Li$_2$NbO$_3$ (lithium niobium oxide) in No. 71 / r2SCAN / E$_{form}$ -2.5 eV per atom
Zr3TiGa2 in Cmmm / r2SCAN / mean atoms-in-molecules (AIM) basin volume for Zr 17.9 Å^3 / mean atoms-in-molecules (AIM) basin volume for Ti 14.8 Å^3 / mean atoms-in-molecules (AIM) basin volume for Ga 23.5 Å^3
Mo$_2$Rh$_2$Pt$_5$ intermetallic in No. 12 / r2SCAN / incompressibility 286 GPa
SrCa$_{14}$La intermetallic in No. 123 / r2SCAN / E$_{form}$ 0.0 eV per atom
ordered CrSe$_{0.5}$S$_{1.5}$ in No. 156 / r²SCAN+rVV10 / atomic volume 18 A^3/atom
Ba$_2$Bi$_3$ intermetallic in No. 52 / r²SCAN+rVV10 / Fermi-level density of states g(E$_F$) in the presence of SOC 0.32 per eV per atom
Nb$_3$SeBr$_4$Cl$_3$ in No. 156 / r²SCAN+rVV10 / effective mass of electrons 3.30 m₀
CrTi(PO4)2 in P1 / r²SCAN+U / magnetization M 0.0 μ_B/atom
Ni$_7$CuZn$_4$ intermetallic in No. 2 / r2SCAN / saturation magnetization 0.12 T / electron spin polarisation at ε$_F$ -31 %
MgIrIn intermetallic in No. 70, 193Ir Mössbauer effect / r2SCAN / Ir IS vs. Ir metal -0.32 mm/s
SrOsO$_5$ (strontium osmium oxide) in No. 9 / r2SCAN / DOS effective mass m$_d$* of the conduction band 2.4 m₀ / effective density of states for electrons at room temperature 9.1e+19 cm⁻³ / spacing of the two lowest CBs 0.14 eV / hole eff. mass 7.3 m₀ / hole DOS effective mass 14 m₀ / N$_v$ at room temperature 1.3e+21 cm⁻³
Y$_5$TeSe$_5$ in No. 12 / r²SCAN+rVV10 / atomic volume 27 A^3/atom